Calculated properties

Compound	Symmetry	Method	Result
LaMg$_2$Au$_4$Zn	R$\bar{3}$m, no. 166	r²SCAN	absorption of a small sphere in water (400 to 700 nm) 16 μm²/μm³; absorption of a small sphere in water (700 to 1350 nm) 4.2 μm²/μm³
Zr$_3$Mn	P4/mmm, no. 123	r²SCAN	colour CIELAB (L*) 79; colour CIELAB (a*) 4; colour CIELAB (b*) 1; colour CIELAB (C*) 4
LaMgZn	Pmma, no. 51	r²SCAN	interband ε2 (3 eV) 6.2; interband ε2 (5 eV) 4.6
BaMg$_{11}$Pd	C2/m, no. 12	r²SCAN	elastic constant (C46) 1.9 GPa
Y4GaPS2	P2/m	r²SCAN	volume 23 Å³ per atom
La$_2$Be$_2$SiO$_7$	P$\bar{4}$2$_1$m, no. 113	r²SCAN	formation energy -3.4 eV per atom
CaSiTeO$_6$	P$\bar{3}$1c, no. 163	r2SCAN with spin–orbit coupling	valence spin splitting 0.00 meV; valence spin splitting coefficient α 0.00 eV Å; conduction spin splitting 0.00 meV; conduction spin splitting coefficient α 0.00 eV Å
SrAg$_2$ZnSn	Imm2, no. 44	r²SCAN	formation energy -0.3 eV per atom